Computed values

r²SCAN and r²SCAN+rVV10 gives CdBeTe2 (Pmc21) a total (electronic + ionic) dielectric constant of 10.

r²SCAN+U and HSE06 gives Na2Co(SeO4)2·2H2O (P-1) a total (electronic + ionic) dielectric constant of 7.

r²SCAN+U and HSE06 gives mozartite CaMnSiO₅H a total (electronic + ionic) dielectric constant of 10.

r2SCAN predicts that triclinic SrZrP₂O₈ (P1̄) has a total (electronic + ionic) dielectric constant of 10.